Within DFT-LDA, AlGaInTe₃ (C2/m, no. 12) (remark: doubtful: the cell and its end members may not have kept one structure) is found to have a mixing enthalpy with respect to C2/m In₂GaTe₃ and C2/m Al₂GaTe₃ of 4.844 meV atom⁻¹.